DFT results

* BaZrP2 (space group R-3m, #166), neutral Zr vacancy (VZr), 28-atom cell, from the pure elements: LDA (remark: doubtful: it includes the strain energy of another functional's geometry) formation energy E_f 6.96 eV
* InAl7PAs7 (space group Cm, #8), neutral antisite P on the As sublattice (PAs) (site 4 of 5), 32-atom cell, from the pure elements: PET-MAD-S 1.6+D3(BJ) (machine-learned potential) formation energy E_f -0.15 eV
* GeSi15 (space group R3, #146), neutral Si vacancy (VSi) (site 1 of 7), 32-atom cell, Si-rich: PET-OMAD-S (machine-learned potential) formation energy E_f 1.47 eV
* KAcSeTe (space group R3m, #160), neutral antisite Ac on the K sublattice (AcK), 28-atom cell, from the pure elements: SevenNet-0 (machine-learned potential) formation energy E_f -0.64 eV
* CaLa2InO (space group P4/mmm), neutral Ca-on-La antisite, 30-atom cell, from the pure elements: r²SCAN+D3(BJ) formation energy E_f -0.06 eV
* Rh4Pt (space group I4/m), neutral Rh vacancy, 30-atom cell, Pt-rich: HSE06 (remark: doubtful: it includes the strain energy of another functional's geometry) formation energy E_f 1.63 eV
* Cd5HgS3Se3 (space group P3m1, #156), neutral Se vacancy (VSe) (next to 3 Cd and 1 Hg), 48-atom cell, from the pure elements: PET-OMAD-S (machine-learned potential) formation energy E_f 1.86 eV
* NbMnRu2 (space group P4/mmm), neutral Nb-on-Mn antisite, 32-atom cell, from the pure elements: r²SCAN formation energy E_f -0.21 eV
* Sr4GeS5 (space group I4, #79), neutral S vacancy (VS) (5-fold site), 40-atom cell, from the pure elements: HSE06 formation energy E_f 3.73 eV
* PtSnNb2S8, neutral antisite Pt on the Nb sublattice (PtNb) (site 2 of 2) in a sheet, 36-atom cell, from the pure elements: r²SCAN formation energy E_f 2.43 eV
* Pb7S2Se3Te2 (space group P-1, #2), neutral interstitial Li (Li_i), 28-atom cell, from the pure elements: optB88-vdW (remark: doubtful: it includes the strain energy of another functional's geometry) formation energy E_f -0.44 eV
* YHfGe (space group P4/nmm, #129), neutral Hf vacancy (VHf), 24-atom cell, from the pure elements: PBEsol formation energy E_f 1.97 eV